First-principles data

LaGaAsF (space group #129) / PET-MAD-S 1.6 (machine-learned potential) / formation energy -1.9 eV atom⁻¹
Rb₂InBr₅ (space group #123) / optB88-vdW / formation energy -1.6 eV atom⁻¹
In2AlGaO4 (space group C2) / r2SCAN meta-GGA / formation energy -1.8 eV atom⁻¹
Ta3NbCr2 (space group P4/mmm) / r2SCAN meta-GGA / formation energy 0.1 eV atom⁻¹
WNi₃ (space group #139) / r2SCAN meta-GGA / formation energy 0.0 eV atom⁻¹
LaAgSb (space group #194) / DFT-LDA / formation energy -0.8 eV atom⁻¹
MgNi₂Ga (space group #194) / PET-OMat-S (machine-learned potential) / formation energy -0.3 eV atom⁻¹
Cd4Zn2Se5Te (space group P3m1) / r²SCAN+SOC (remark: doubtful: it includes the strain energy of another functional's geometry) / formation energy -0.7 eV atom⁻¹
SrCd₂TeO₆ (space group #148) / MACE-MPA-0+D3(BJ) (machine-learned potential) / formation energy -1.7 eV atom⁻¹
PbSb₂O₆ (space group #12) / vdW-DF2 / formation energy -1.5 eV atom⁻¹
Be₅Zr (space group #191) / SevenNet-l3i5 (machine-learned potential) / formation energy -0.3 eV atom⁻¹
LuY2N3 (space group Imm2) / SevenNet-0+D3(BJ) (machine-learned potential) / formation energy -1.7 eV atom⁻¹